wurtzite ZnO with 50% Mg on the cation sublattice, the Mg atoms occupying only every other basal plane (monodomain state, Zn24Mg24O48 cell at its equilibrium lattice parameters) was studied in r2SCAN+rVV10 (remark: not checked against measurements), where its piezoelectric constant e33 equals 1.56 C/m², its piezoelectric constant e31 equals -0.63 C/m², its piezoelectric constant e15 equals -0.46 C/m² and its piezoelectric constant e31,f of a clamped film equals -1.56 C/m².

Within r2SCAN, polar orthorhombic Hf0.5Zr0.5O2 (space group 29) with cation-site Mn at 3.12% and compensating O vacancies on 1.56% of the O sublattice (stress-free, one Zr16Hf15MnO63 SQS, monodomain, 1 = long axis, 3 = polarization direction with fluorite as the nonpolar reference) (remark: not checked against measurements) is found to have a piezoelectric constant e33 of -1.20 C/m², a piezoelectric constant e31 of -1.68 C/m², a piezoelectric constant e32 of -1.59 C/m², a piezoelectric constant e15 of -0.26 C/m² and a piezoelectric constant e24 of 0.65 C/m².

Within r2SCAN, Al/F co-substituted polar orthorhombic Hf0.5Zr0.5O2, Al at 12.5% of the cation sublattice and F at 6.25% of the anion sublattice (stress-free, one Hf14Zr14Al4O60F4 SQS, monodomain, 1 = long axis, 3 = polarization direction with fluorite as the nonpolar reference) (remark: not checked against measurements; a more distorted form of the stress-free polar phase is lower) is found to have a piezoelectric constant e33 of -1.94 C/m², a piezoelectric constant e31 of -3.18 C/m², a piezoelectric constant e32 of -1.82 C/m², a piezoelectric constant e15 of -0.66 C/m² and a piezoelectric constant e24 of 0.56 C/m².

polar orthorhombic (Pca21) Hf0.5Zr0.5O2 with Ce on 6.25% of the cation sites (ε_biax = -2%, (111) film, one Hf15Zr15Ce2O64 SQS, monodomain, axes: 1 long, 3 along P (P = 0 in fluorite)) was studied in r2SCAN+rVV10 (remark: not checked against measurements), where its piezoelectric constant e33 equals -1.99 C/m², its piezoelectric constant e31 equals -1.22 C/m², its piezoelectric constant e32 equals -1.74 C/m², its piezoelectric constant e15 equals -0.11 C/m² and its piezoelectric constant e24 equals 0.74 C/m².

Within r2SCAN, wurtzite ZnO with uncompensated vacancies on 6.25% of the O sites (stress-free, Zn48O45 cell, single domain) (remark: not checked against measurements) is found to have a piezoelectric constant e33 of 1.12 C/m², a piezoelectric constant e31 of -0.51 C/m², a piezoelectric constant e15 of -0.39 C/m² and a piezoelectric constant e31,f of a clamped film of -1.04 C/m².

polar orthorhombic HfO2 (space group 29) with cation-site Ni at 6.25% and compensating O vacancies on 3.12% of the O sublattice (stress-free, one Hf30Ni2O62 SQS, monodomain, 1 = long axis, 3 = polarization direction with fluorite as the nonpolar reference) was studied in r2SCAN (remark: not checked against measurements), where its piezoelectric constant e33 equals -0.79 C/m², its piezoelectric constant e31 equals -1.20 C/m², its piezoelectric constant e32 equals -1.10 C/m², its piezoelectric constant e15 equals -0.13 C/m² and its piezoelectric constant e24 equals 0.59 C/m².

polar orthorhombic (Pca21) HfO2 with Gd on 6.25% of the cation sites and compensating vacancies on 1.56% of the O sites ((001) film at +2% biaxial strain, one quasi-random Hf30Gd2O63 cell, single domain, axis 1 the long one and 3 along the polarization as counted from fluorite) was studied in PBEsol (remark: not checked against measurements), where its piezoelectric constant e33 equals -1.96 C/m², its piezoelectric constant e31 equals -2.77 C/m², its piezoelectric constant e32 equals -1.76 C/m², its piezoelectric constant e15 equals -0.57 C/m² and its piezoelectric constant e24 equals 0.43 C/m².

Zn and Hf co-doped wurtzite AlN (12.5% and 12.5% of cation sites, respectively) (zero stress, one Al36Zn6Hf6N48 special quasirandom structure (SQS), single-domain) was studied in LDA (remark: not checked against measurements), where its piezoelectric constant e33 equals 2.44 C/m², its piezoelectric constant e31 equals -0.82 C/m², its piezoelectric constant e15 equals -0.32 C/m² and its piezoelectric constant e31,f of a clamped film equals -2.02 C/m².